hydroxylated β-Ga2O3(010), with 5.8 terminal OH and 5.8 bridging OH per nm², after adsorbing 5.8 HCl per nm², 1.37 nm² cell
functional: r²SCAN+rVV10
remark: a rebuilt layer, which a real surface needn't reach
pre-modification mean Bader charge, lifted surface O bonded to 1 added H: -1.25 e
average Bader charge after modification on lifted surface O bonded to 1 added H: -1.22 e

slab of AlN(0001) passivated with NH2 on ¾ of its uppermost Al atoms and NH3 on the remaining ¼, at an added HF coverage of 6.0 per nm², 1.00 nm² surface cell
functional: r²SCAN+rVV10
remark: the polar slab has an unscreened field
pre-modification mean Bader charge, lifted surface N bonded to 1 added H: -1.51 e
average Bader charge after modification on lifted surface N bonded to 1 added H: -1.13 e

initially bare Mo(100), after adsorbing 7.6 S per nm², 0.79 nm² cell
functional: r²SCAN+rVV10
remark: r2SCAN+rVV10's magnetism here may be an artefact
Q_Bader (mean, before modification) of surface Mo that ends up bonded to 1 added S: 0.05 e
q_Mo from Bader analysis, averaged over surface Mo with 1 bonded added S, after modification: 0.11 e
initial mean bond distance to back-bonded Mo neighbors, intact bonds, for surface Mo that takes up 1 added S: 2.695 Å
mean interatomic distance along intact Mo–Mo back bonds in the modified surface, for surface Mo binding 1 added S: 2.724 Å

copper (111) surface, bare before adsorption, with 18.2 × 10¹⁴ Cl atoms/cm² adsorbed, 0.66 nm² surface cell
functional: r²SCAN+rVV10
remark: a rebuilt layer, which a real surface needn't reach; r2SCAN+rVV10's magnetism here may be an artefact
Q_Bader (mean, before modification) of surface Cu that ends up bonded to 2 added Cl: -0.03 e
q_Cu from Bader analysis, averaged over surface Cu with 2 bonded added Cl, after modification: 0.39 e
initial mean bond distance to back-bonded Cu neighbors, intact bonds, for surface Cu that takes up 2 added Cl: 2.511 Å
mean interatomic distance along intact Cu–Cu back bonds in the modified surface, for surface Cu binding 2 added Cl: 2.565 Å